Simulation summary

Within r2SCAN+rVV10, C15 YRh2(100) on CsCl-type LiTl(100) is found to have a work of separation of 2.42 J/m², a shortest distance across of 2.69 Å and a contact potential of 0.479 eV. Within r2SCAN+rVV10, Im-3m Na(110) on Fm-3m PtSn2(110), fit 4 is found to have a work of separation of 1.11 J/m², a shortest distance across of 2.86 Å and a contact potential of -1.60 eV. rhombohedral ZnPdF6(0001) on hexagonal AgCoO2(0001) was studied in r2SCAN+rVV10, where its work of separation equals 1.81 J/m², its shortest distance across equals 2.14 Å and its interface dipole equals 4.37 eV. Within r2SCAN+rVV10, cubic La2O3(110) on orthorhombic Sb2S3(100) is found to have a work of separation of 0.627 J/m², a shortest distance across of 2.01 Å and an interface dipole of -1.89 eV.